First-principles data

| Compound | System | Method | Remark | Reactive adsorption energy E_ads vs. gas-phase adsorbate (more negative = stronger binding) [eV] |
|---|---|---|---|---|
| O2 adsorbed on amorphous Si2N2O with 1.7 NH2, 3.4 OH and 3.4 NH per nm² | coverage 0.85 per nm², reacted: split into O (on N) and O (on Si), 1 O-O bond opened | rev-vdW-DF2//r2SCAN+rVV10 | not checked against measurements; one small patch, and a learned potential made the glass; the surface is metastable, as it has a lower form; other products may be lower | -0.54 |
| CF3COOH on dried a-SiO2, free OH density 1.4 × 10¹⁴ cm⁻², with strained, exposed Si | coverage 0.69 per nm², reacted: split into C2O2F3 (on Si) and H (on O), 1 O-H bond opened | HSE06-D3//r2SCAN+rVV10 | the same calculation in r2SCAN+rVV10 missed its lab check; one small patch, and a learned potential made the glass; the surface is metastable, as it has a lower form; other products may be lower | -2.30 |
| HfCl4 + clean bixbyite Y2O3(111) system | coverage 0.52 per nm², reacted: split into HfCl3 (on O and Y) and Cl (on Y), 1 Hf-Cl bond opened | rev-vdW-DF2//r2SCAN+rVV10 | not checked against measurements; other products may be lower | -4.79 |
| SiH4 adsorbed on bare RuAl(110) | coverage 1.00 per nm², reacted: split into SiH2 (on Ru) and 2 × H (on Ru), 2 Si-H bonds opened | r2SCAN+rVV10 | this method missed its lab check | -3.26 |
| adsorbed NF3 on a bare α-Al2O3 (0001) surface | coverage 0.73 per nm², reacted: split into NO (with O from the surface, unbound) and 3 × F (on Al), 3 F-N bonds opened | r2SCAN+rVV10 | not checked against measurements; other products may be lower | -6.69 |
| Si2Cl6 adsorbed on fluorinated wurtzite ZnO(10-10), with 11.9 F per nm² | coverage 0.75 per nm², reacted: split into Si2Cl4 (on F and O) and 2 × Cl (on Zn), 2 Si-Cl bonds opened | r2SCAN+rVV10 | not checked against measurements; the surface is metastable, as it has a lower form; other products may be lower | -2.26 |
| XeF2(ads) on Si0.5Ge0.5(100)-(2×1)-Cl, with two Cl per dimer, one on each atom | coverage 0.82 per nm², reacted: split into Xe (unbound), F (on Ge and Si) and F (on Si), 2 Xe-F bonds opened | RPBE-D3//r2SCAN+rVV10 | not checked against measurements; one random arrangement of the alloy; other products may be lower | -4.49 |
| N2O adsorbed on bare Pt(111) | coverage 0.94 per nm², reacted: split into N2 (on Pt) and O (on Pt), 1 N-O bond opened | r2SCAN+rVV10 | this method missed its lab check; other products may be lower | -1.66 |